{"formula": "trigonal HfSi3C4", "sg": "P3m1", "xc": "DFT (PBEsol)", "calculated lowest direct band-gap energy E_dir [eV]": 0.901}
{"formula": "rhombohedral BiNbLi2O6", "sg": "R3", "xc": "PBE0@PBE", "calculated lowest direct band-gap energy E_dir [eV]": 3.581}
{"formula": "tetragonal CuKCl2", "sg": "P4/mmm", "case": "at the lattice parameters of AgCuCl2", "xc": "DFT (PBE)", "calculated lowest direct band-gap energy E_dir [eV]": 1.250}
{"formula": "corundum-type In2S3", "case": "(11-20) plane strained biaxially by +3%", "xc": "GLLB-SC", "calculated lowest direct band-gap energy E_dir [eV]": 1.494, "lab value": "unstrained In2S3 (β, I41/amd): smallest direct gap = 2.03 eV (300 K, optical)"}